{"compound": "initially bare MgO(100), then modified (O replaced by 2 Cl: 0.7 per nm²)", "system": "recoil ejection of MgCl from the surface, kick along the outward normal to the group MgCl as a whole with ligands that it shared with its neighbours, which has 4 Mg-O and 3 Cl-Mg bonds to the surface and whose Mg lies 2.45 Å below the highest atom, 1.41 nm² cell at 0 K, one trajectory after a recoil of 15.18 eV", "method": "r2SCAN molecular dynamics", "atomic-sphere magnetic moment of the MgCl group at t = 7.74 fs [μ_B]": 0.00, "atomic-sphere magnetic moment of the MgCl group at t = 15.67 fs [μ_B]": 0.00, "atomic-sphere magnetic moment of the MgCl group at t = 23.95 fs [μ_B]": 0.00, "atomic-sphere magnetic moment of the MgCl group at t = 32.64 fs [μ_B]": 0.00, "atomic-sphere magnetic moment of the MgCl group at t = 43.32 fs [μ_B]": 0.00, "atomic-sphere magnetic moment of the MgCl group at t = 54.63 fs [μ_B]": 0.00}